Calculated properties

SrGa2As2 (space group P21/c) by GGA-PBEsol -> atomic volume 24 Å³/atom
monoclinic C1 O6 Si2 (space group C2), uniaxial strain ∥ [010]: -1.2% by HSE06@PBE -> calculated band gap 8.5 eV